| compound | symmetry | system | theory | remark | energy per atom referenced to the Cc atomic arrangement [meV/atom] |
|---|---|---|---|---|---|
| dicopper tin trisulfide | Cm | Imm2 configuration | RPBE | doubtful: it includes the strain energy of another functional's geometry | -0.619 |